1. F8PbSr3 in #65: PET-MAD-S 1.6 (machine-learned potential) enthalpy of formation -3.86 eV/atom
2. InO7ScSi2 in #12: r2SCAN+rVV10 (remark: doubtful: it includes the strain energy of another functional's geometry) enthalpy of formation -3.05 eV/atom